When AlCo₂Mo (P4/mmm, no. 123) is calculated with EAM (force field) (remark: doubtful: it relaxed to a cell whose proportions differ from the given one's by over 8%), the B0 is 108 GPa.
We ran HSE on the (001) surface of Ca3Ga4Si2 (C2/m) (16.5 Å film) and found that its WF is 3.78 eV.